With r²SCAN, we obtain for La2Mg3Ge3 [P2/m, monoclinic] an energy of formation of -0.69 eV per atom.
Calculations on IrSiO4 [P21] with r²SCAN yield an energy of formation of -1.88 eV per atom.
Calculations on CuNi2O3 [C2/m, monoclinic] with r2SCAN+U yield an energy of formation of -1.07 eV per atom.
With r²SCAN, we obtain for Au2TaF3 [P21/m] an energy of formation of -2.03 eV per atom.